DFT results

* adlayer of EtCp on Ir(211), slab cell with a surface area of 1.09 nm²: rev-vdW-DF2 (remark: a forced packing, past saturation) work function Φ at 3.7 nm⁻² 3.59 eV, mean net charge per adsorbate from Bader analysis, coverage 3.7 per nm² -0.24 e
* gaseous OsI4⁻, quartet, anion of: osmium tetraiodide: B2GP-PLYP-D3(BJ)//ωB97X-D3(BJ) ΔE_elec(sextet − quartet) 0.19 eV, electronic energy of the doublet relative to the quartet 0.09 eV
* one Ga atom on free-standing monolayer 1H-MoSe2 with one Se vacancy in the upper face, where it lands from below: r²SCAN+rVV10 (remark: this method missed its lab check) height above the mid-plane of the sheet -3.52 Å
* the reaction Si3H8* → SiH3SiH2* + SiH3* on Si-terminated ZrSi2(021) (axes c < a < b): RPBE//rev-vdW-DF2 (remark: a pose with a barely broken bond is lower; the saddle is mainly another motion than the bond's breaking; the reactant is unbound in this method, so this means little) activation energy (Ea) relative to the adsorbed reactant state 0.23 eV
* bare Ru(0001) slab, reaction [C2H5O]* + Ru(tmm)(CO)3 → [C2H5O]Ru(tmm)(CO)2* + CO (Ru(tmm)(CO)3 = tricarbonyl(trimethylenemethane)ruthenium) at a full inhibitor layer of ethanol (bound by EtOH → C2H5O* + ½ H2; 5.7 per nm²), A = 1.57 nm², P = 10 Pa: transition-state theory on optB88-vdW//r²SCAN+rVV10 (remark: not checked against measurements; from a constrained structure, not a true saddle; with estimated vibrations) log10 of the rate constant from the adsorbed state in s⁻¹ at 250 °C -23.5
* beta-Si3N4 (P6_3/m), point defect Ti_i, charge +1, spin 3/2, about S6 symmetry, nucleus: Si with 4 N at 1.73 to 1.74 Å, 5.75 Å from the atom with the most spin, mean of 6 alike: r²SCAN on HSE06 geometries (remark: the isotropic part lacks core polarization) ²⁹Si isotropic hf coupling (Axx + Ayy + Azz)/3 -0.47 MHz, axial spin-dipolar term b of the ²⁹Si A-tensor (A∥ = a_iso + 2b) -0.10 MHz
* gaseous WF5(OSiMe3), name: pentafluoro(trimethylsiloxo)tungsten: ωB97X-D3(BJ) energy of zero-point vibrations 3.495 eV
* native-oxide model for ruthenium consisting of a disordered RuO2 layer on Ru(0001) with 3.8 OH per square nanometre, full inhibitor layer of aniline (bound by aniline + OH* → C6H6N* + H2O), in-plane cell area 1.57 nm², areal density of 3.8 molecules/nm²: rev-vdW-DF2//r²SCAN+rVV10 (remark: r2SCAN+rVV10 missed its lab check on layers' densities and losses; its electronic state is in doubt; one patch of a glass that a learned potential made; sensitive to the site) layer-averaged reaction energy per molecule -0.61 eV